[PBEsol] GeINaO₆ (space group P312, trigonal): min. optical phonon freq. at Γ (imag. as negative) = 147.2 cm⁻¹, average electronic part of the relative permittivity = 3.333, polarization-averaged long-wavelength refractive index = 1.826, extraordinary minus ordinary refractive index = -0.317
[PBEsol] AlGaMg₆ (space group P4/mmm, tetragonal): min. optical phonon freq. at Γ (imag. as negative) = 102.9 cm⁻¹